Simulation summary

* baddeleyite-type HfO2 (P21/c) containing compensating V_O on 1.56% of the O sublattice and 6.25% Y (cation basis) that fills in turn neighboring cation planes whose normal is the polar phase's b axis, Hf30Y2O63 supercell, cell shape and volume relaxed to zero stress: r2SCAN+rVV10 Z*(Y), mean 3.90 e, Z*(Hf), mean 5.10 e, Z*(O), mean -2.55 e
* cation–anion codoped Pca2₁ HfO2 (Y on 3.12% of cation sites, F on 1.56% of anion sites), fully relaxed, single Hf31YO63F SQS: r2SCAN+rVV10 Z*(Y), mean 3.98 e, Z*(Hf), mean 5.19 e, Z*(O), mean -2.59 e, Z*(F), mean -1.55 e